compound & symmetry & case & method & lattice constant a [angstrom] & unit-cell parameter c [angstrom] & theoretical density [g/cm3] & mean nearest-neighbor separation [angstrom] & min. B–1NN distance [angstrom] & distance from B to its farthest first-shell neighbor [angstrom] & observed \\
\hline
BP & P$\bar{6}$m2 & (0001) biaxial strain, ε = +1% & rev-vdW-DF2 & 3.242 & 7.161 & 2.129 & 1.872 & 1.872 & 1.872 & unstrained BP (cubic, F-43m): density 2.97 g/cm³ (theoretical density) \\